Calculated properties

Ra3Al3N5 (space group C2/c), (001) surface by DFT-r2SCAN => E_surf 0.6 J/m^2
(210)-oriented Cd6PdO8 surface (space group Fm-3m, cubic) by DFT-r2SCAN => E_surf 1.3 J/m^2
(150)-oriented TiMoB surface (space group Cmcm, orthorhombic) by DFT-r2SCAN => E_surf 3.0 J/m^2
(131)-oriented Ti4GeN2 surface (space group Cmcm, orthorhombic) by DFT-r2SCAN => E_surf 1.9 J/m^2
(221)-oriented Tl3AlCl6 surface (space group Cmc21, orthorhombic) by r2SCAN+rVV10 => E_surf 0.2 J/m^2
(010)-oriented Pb6S5 surface (space group C2/m, monoclinic) by r2SCAN+rVV10 => E_surf 0.4 J/m^2
(10-12)-oriented Zr3CN2 surface (space group P-3m1, trigonal) by DFT-r2SCAN => E_surf 1.6 J/m^2
(001)-oriented LaBiTe surface (space group Pnma, orthorhombic) by r2SCAN+rVV10 => E_surf 0.7 J/m^2
(012)-oriented AgGaTeSe surface (space group I212121, orthorhombic) by r2SCAN+rVV10 => E_surf 0.5 J/m^2
(001)-oriented BiInTa2O8 surface (space group P-1, triclinic) by r2SCAN+rVV10 => E_surf 1.0 J/m^2
(301)-oriented RuRh8 surface (space group I4/mmm, tetragonal) by DFT-r2SCAN => E_surf 2.3 J/m^2
(110)-oriented Li5Mg2Ag5 surface (space group C2/m, monoclinic) by DFT-r2SCAN => E_surf 0.8 J/m^2
Pr4SnBi2 (space group I-42d), (213) surface by r2SCAN+rVV10 => E_surf 1.0 J/m^2
(211)-oriented Ta2Co6B surface (space group Fm-3m, cubic) by DFT-r2SCAN => E_surf 3.0 J/m^2
(113)-oriented Cu3InTe4 surface (space group P-4m2, tetragonal) by r2SCAN+rVV10 => E_surf 0.5 J/m^2
(11-20)-oriented CdGa4As4Se surface (space group R3m, rhombohedral) by r2SCAN+rVV10 => E_surf 0.7 J/m^2